First-principles data

Q: What does rev-vdW-DF2//r²SCAN+rVV10 give for the etch step (*N)2SiF2 + HF(g) → (*N)SiF3 + *NH (HF breaking the Si-N back bond; once the site has reacted with 1 HF; the site also has a dative bond to *NH2) on NH2/NH-terminated β-Si3N4(0001) (6.0 and 6.0 nm⁻², respectively) (surface unit cell of 1.50 nm²) (remark: not checked against measurements)?
A: The adsorption energy of the reactant in the initial state, negative when bound is -0.85 eV and the reaction energy ΔEr from the isolated reactants to the product is -0.86 eV.

Q: What does rev-vdW-DF2//r²SCAN+rVV10 give for the reaction Ge-H* + Zr(NMe2)4 → Ge-NMe2* + ZrH(NMe2)3 (ligand's swap with surface hydrogen) on Ge(100)-2×1 with both atoms of every dimer capped by a single H (surface cell area 1.28 nm²) (remark: not checked against measurements)?
A: The ΔE_ads before reaction (negative if bound) is -0.61 eV, the ΔE_rxn from the separated reactants to the separated products is 0.79 eV, the reaction energy ΔE, separated reactants → adsorbed products (before desorption) is -0.21 eV and the product desorption energy is 1.00 eV.

Q: What does HSE06-D3(BJ)//r²SCAN+rVV10 with a ωB97M-V cluster correction give for the reaction O-H* + SnCl4 → O-SnCl3* + HCl (first ligand exchange) on (101) face of α-cristobalite (SiO2) bearing 4.9 single silanols (≡Si–OH) per square nanometre (1.63 nm² surface cell) (remark: not checked against measurements)?
A: The pre-reaction adsorption energy (negative = energetically favorable) is -0.71 eV, the ΔE_rxn (separated reactants → separated products) is 0.14 eV, the ΔE (separated reactants → adsorbed products, before desorption) is -0.21 eV and the gaseous product desorption energy is 0.35 eV.

Task: estimate the r²SCAN+rVV10 result for the etch step (*Ge)2SiF2 + F2(g) → (*Ge)SiF3 + *GeF (F2 breaking the Si-Ge back bond; once the site has reacted with 1 F2) on Si0.5Ge0.5(100)-(2×1) slab with every dimer atom bonded to a single F (initial bond lengths at one Si site: Si–F 1.58 and 1.59 Å, Si–Ge 2.37 and 2.37 Å, cell area 1.22 nm²) (remark: not checked against measurements; one random arrangement of the alloy).
Answer: adsorption energy of the reactant in the initial state, negative when bound -0.23 eV

Task: estimate the RPBE//r²SCAN+rVV10 result for the etch step (*Si)2(*SiH)Si(OCH3) + HCl(g) → (*Si)2SiCl(OCH3) + *SiH2 (HCl breaking the Si-Si dimer bond) on (2×1)-reconstructed Si(100) surface with each dimer atom capped by a single H (1.18 nm² supercell) (remark: not checked against measurements).
Answer: energy of adsorption before reaction (negative = favourable) -0.05 eV and energy of the product state with respect to the non-interacting reactants -0.25 eV

Q: What does RPBE//r²SCAN+rVV10 give for the reaction Si2H6(g) + H* → SiH3* + SiH4(g) (exchange with a surface group; the molecule's Si atom gives one of its own H atoms to the leaving group, and takes the surface's) at a surface Sn atom next to Ge on Ge(001)-2x1:H (surface cell area 2.56 nm²) (remark: not checked against measurements)?
A: The ΔE_ads before reaction (negative if bound) is 0.33 eV, the ΔE_rxn from the separated reactants to the separated products is -0.34 eV, the reaction energy ΔE, separated reactants → adsorbed products (before desorption) is -0.19 eV and the product desorption energy is -0.15 eV.

Q: What does HSE06-D3(BJ)//r²SCAN+rVV10 give for the reaction AlMe3 → AlMe2* + Me* (dissociative adsorption) on bare GaAs film surface, (110) orientation (surface cell area 1.35 nm²) (remark: not checked against measurements)?
A: The ΔE_ads before reaction (negative if bound) is -1.42 eV, the overall reaction energy, from the separated reactants to the product is -1.56 eV and the reaction energy ΔE, separated reactants → product, at the most favorable site found is -1.65 eV.

Task: estimate the rev-vdW-DF2//r²SCAN+rVV10 result for the reaction O-ZnCl* + H2O → O-Zn(OH)* + HCl (co-reactant's ligand exchange; following O-H* + ZnCl2 → O-ZnCl* + HCl; the grafted Zn is bonded to one O and one OH of the surface) on hydroxylated rutile SnO2(110) with 4.7 on-top OH and 4.7 bridging OH per square nanometre (surface cell area 1.29 nm²) (remark: not checked against measurements; sensitive to the slab's thickness).
Answer: ΔE_ads before reaction (negative if bound) -0.97 eV and reaction energy at the most stable site found, from separated reactants to separated products 0.98 eV